DFT results

Ra2BiI in I41/amd by r2SCAN+rVV10 => crystal density 6.58 g cm⁻³, E_compound − E_competing phases 7 meV per atom, cohesive energy 3.30 eV atom⁻¹
ordered Cs0.5Rb0.5Si in C2/c by r2SCAN => crystal density 3.04 g cm⁻³, E_compound − E_competing phases 12 meV per atom, cohesive energy 2.83 eV atom⁻¹
Y2Pt2AgPb2 in P-4m2 by r2SCAN => crystal density 11.37 g cm⁻³, E_compound − E_competing phases 65 meV per atom, cohesive energy 4.78 eV atom⁻¹, N(EF) 0.41 per eV per atom
KSiB2 in I4/mmm by r2SCAN => crystal density 2.02 g cm⁻³, cohesive energy 4.52 eV atom⁻¹
RuVF6 in P-1 by r2SCAN+U => crystal density 4.47 g cm⁻³
hafnium silicon telluride in P4/nmm by r2SCAN => crystal density 8.04 g cm⁻³, E_compound − E_competing phases -9 meV per atom, cohesive energy 5.23 eV atom⁻¹, N(EF) 0.21 per eV per atom [measured: density = 8.47 g/cm³ (calculated from lattice parameters)]
Ta2Fe3Co in P63/mmc by r2SCAN => crystal density 12.20 g cm⁻³, E_compound − E_competing phases 44 meV per atom, cohesive energy 5.87 eV atom⁻¹, N(EF) 1.00 per eV per atom
silicon chloride trifluoride in R3m by r2SCAN => crystal density 1.86 g cm⁻³, E_compound − E_competing phases 21 meV per atom
CsPtAg in P4/mmm by r2SCAN => crystal density 6.32 g cm⁻³, cohesive energy 2.52 eV atom⁻¹, N(EF) 0.75 per eV per atom
B2 MnNi in Pm-3m by r2SCAN => crystal density 7.57 g cm⁻³, cohesive energy 4.23 eV atom⁻¹, N(EF) 0.506 per eV per atom
CsMg4P3 in P4/mmm by r2SCAN+rVV10 => crystal density 2.71 g cm⁻³, E_compound − E_competing phases -2 meV per atom, cohesive energy 3.16 eV atom⁻¹
MnOF in P41212 by r2SCAN+U => crystal density 4.62 g cm⁻³, E_compound − E_competing phases 17 meV per atom
Na3V4O8 in Pmm2 by r2SCAN => crystal density 4.05 g cm⁻³, E_compound − E_competing phases 33 meV per atom, cohesive energy 5.42 eV atom⁻¹, N(EF) 0.16 per eV per atom
Sc6FeZn2 in I4/mmm by PBEsol => crystal density 4.35 g cm⁻³, N(EF) 1.09 per eV per atom
Si2H5Cl2 in P1 by r2SCAN+D4 => crystal density 1.37 g cm⁻³
BeAlB2 in P6mm by r2SCAN => crystal density 2.41 g cm⁻³, cohesive energy 4.82 eV atom⁻¹, N(EF) 0.157 per eV per atom
potassium bismuthate in R-3 by PBE => crystal density 5.49 g cm⁻³, E_compound − E_competing phases -59 meV per atom, cohesive energy 3.72 eV atom⁻¹
MgAl2Se4 in R-3m by r2SCAN+rVV10 => crystal density 3.90 g cm⁻³, E_compound − E_competing phases 23 meV per atom, cohesive energy 4.00 eV atom⁻¹
KNiCrF6 in F-43m by r2SCAN+U => crystal density 3.63 g cm⁻³
ordered RhGe0.5Si0.5 in P21/m by r2SCAN => crystal density 8.86 g cm⁻³, E_compound − E_competing phases 2 meV per atom, cohesive energy 5.56 eV atom⁻¹, N(EF) 0.41 per eV per atom
silver(II) sulphate in P-1 by r2SCAN+D4 => crystal density 3.89 g cm⁻³, E_compound − E_competing phases 115 meV per atom
KHgCd in Pnma by r2SCAN => crystal density 6.32 g cm⁻³, E_compound − E_competing phases 14 meV per atom, cohesive energy 0.99 eV atom⁻¹, N(EF) 0.56 per eV per atom
TbCuS2 in P21/c by r2SCAN => crystal density 6.38 g cm⁻³, E_compound − E_competing phases -19 meV per atom
tantalum oxide trifluoride in I4/m by r2SCAN+rVV10 => crystal density 6.34 g cm⁻³, E_compound − E_competing phases 44 meV per atom, cohesive energy 6.17 eV atom⁻¹
Cs2HgMnCl6 in Fm-3m by r2SCAN+rVV10 => crystal density 4.42 g cm⁻³, E_compound − E_competing phases 4 meV per atom, cohesive energy 3.13 eV atom⁻¹
Lu2Hf2O7 in P1 by r2SCAN => crystal density 9.97 g cm⁻³, E_compound − E_competing phases 34 meV per atom, cohesive energy 7.57 eV atom⁻¹ [measured: Lu2Hf2O7 (defect-fluorite, Fm-3m): density = 9.95 g/cm³]
K2CuAuBr6 in P21/c by r2SCAN => crystal density 4.42 g cm⁻³, E_compound − E_competing phases 7 meV per atom, cohesive energy 2.71 eV atom⁻¹
TaNb4Si2B in Fmmm by PBE => crystal density 8.42 g cm⁻³, E_compound − E_competing phases 28 meV per atom, cohesive energy 7.09 eV atom⁻¹, N(EF) 0.23 per eV per atom
Na4Cu6O5 in P-62c by r2SCAN => crystal density 4.49 g cm⁻³, E_compound − E_competing phases 62 meV per atom, cohesive energy 3.72 eV atom⁻¹
Bi2MnFeO6 in Pm by r2SCAN+U+rVV10 => crystal density 7.94 g cm⁻³, E_compound − E_competing phases 47 meV per atom
YTiSi in P4/nmm by r2SCAN => crystal density 4.41 g cm⁻³, E_compound − E_competing phases -34 meV per atom, cohesive energy 5.23 eV atom⁻¹, N(EF) 0.40 per eV per atom
Pr2Cu4As5 in I4/mmm by r2SCAN => crystal density 7.28 g cm⁻³, E_compound − E_competing phases 13 meV per atom, N(EF) 0.30 per eV per atom